First-principles data

Formula	Symmetry	Case	Method	Remark	Volume change [%]
ordered Sn$_{0.2}$Si$_{0.8}$C	I$\bar{4}$, tetragonal	at 3 gigapascals	PBEsol	-	-1.430
In2Ga6Te3Se5	P3m1	at 1 GPa	r2SCAN+D3(BJ)	-	-3.325
CdSnSSe	P4/mmm, tetragonal	at 1 gigapascals	PBE	-	-1.659
ordered W$_{0.5}$Mo$_{0.5}$O$_{3}$	P4/mmm, tetragonal	at 10 gigapascals	PBE	-	-4.097
La-Pd-Cu compound LaPdCu$_{4}$	R3m, rhombohedral	at 12 gigapascals	PBEsol	-	-8.211
Ba2ZrTiO6	P4/mmm	at 8 GPa	LDA	-	-3.941
lead titanium tin oxide PbTi$_{2}$SnO$_{6}$	P4/mmm, tetragonal	at 3 gigapascals	PBEsol	-	-1.499
ordered Hf$_{0.5}$Zr$_{0.5}$O$_{2}$	R$\bar{3}$m, rhombohedral	at 3 gigapascals	r2SCAN	-	-1.090
AlBN$_{2}$	P$\bar{3}$m1, trigonal	at 1 gigapascals	PBE+D3(BJ)	-	-3.620
Sc12MnCoTe4	P-62m	at 6 GPa	PBEsol	-	-6.466
Al2LuYO6	P-3m1	at 10 gigapascals	PBEsol	-	-4.627
CdZn$_{3}$S$_{2}$Se$_{2}$	P3m1, trigonal	at 8 gigapascals	PBE	-	-10.43
strontium hafnium tin oxide Sr$_{2}$HfSnO$_{6}$	P4/mmm, tetragonal	at 2 gigapascals	PBEsol	-	-1.159
PdTe2	P-3m1	at 3 GPa	r2SCAN	-	-4.836
Sr$_{3}$SiS	P3m1, trigonal	at 2 gigapascals	PBEsol	-	-9.882
zirconium molybdenum nitride ZrMo$_{3}$N$_{4}$	P$\bar{3}$m1, trigonal	at 12 gigapascals	r2SCAN	-	-3.386
ordered InAs$_{0.4}$Sb$_{0.6}$	R3m, rhombohedral	at 1 gigapascals	PBE	-	-2.325
GST124	I$\bar{4}$m2, tetragonal	at 0.5 gigapascals	PBE	-	-1.224
Mn-Fe-Co-Ni compound Mn$_{2}$Fe$_{2}$CoNi$_{3}$	P4mm, tetragonal	at 5 gigapascals	PBEsol	-	-2.103
LiBiO3	R-3c	at 4 GPa	PBEsol	-	-3.174
Co-Pt-Pd-Ni compound Co$_{3}$PtPd$_{8}$Ni$_{4}$	R3m, rhombohedral	at 8 gigapascals	PBEsol	-	-3.346
wurtzite aluminum nitride	P6$_{3}$mc, hexagonal	at 12 gigapascals	PBE	-	-5.424
lanthanum indium tin silicide La$_{4}$InSnSi$_{4}$	P4/m, tetragonal	at 3 gigapascals	PBE	-	-4.552
InScAsI	P$\bar{6}$m2, hexagonal	at 3 gigapascals	rev-vdW-DF2	-	-12.25
ScInO3	R32	at 2 GPa	PBEsol	-	-1.097
Zr$_{3}$Si$_{3}$P$_{8}$	P$\bar{6}$, hexagonal	at 10 gigapascals	PBEsol	-	-10.43
magnesium metagermanate	R32, rhombohedral	at 4 gigapascals	PBE	-	-2.202
Co2Ir	I4/mmm	at 2.5 GPa	PBEsol	-	-0.910
lithium silver iron telluride LiAgFeTe$_{2}$	C2/m, monoclinic	at 6 gigapascals	PBEsol	not the ground state	-12.64
lutetium nickel borocarbide	I4/mmm, tetragonal	at 4 gigapascals	PBE	-	-1.993
hafnium zirconium oxide HfZr$_{2}$O$_{6}$	I4/mmm, tetragonal	at 6 gigapascals	PBE	-	-2.348
In$_{4}$GaN$_{3}$As$_{2}$	R3m, rhombohedral	at 5 gigapascals	PBE	-	-5.664